Calculated properties

At the HSE level, monoclinic CaMo2O5 (calcium molybdenum oxide) (space group P21/m) (+3% (100) biaxial strain) (remark: doubtful: the cell isn't fully relaxed) shows a volume per atom of 13.3 Å^3/atom.